DFT results

A sheet of AlGa3Te4 was studied in GGA-PBEsol, where its mixing energy relative to isostructural AlTe and GaTe sheets equals -5.892 meV/atom.